{"compound": "cesium cerium copper sulfide (Cs₂Ce₄Cu₄S₉)", "space_group": "C2/m, #12", "method": "r2SCAN", "formation enthalpy [eV/atom]": -1.63}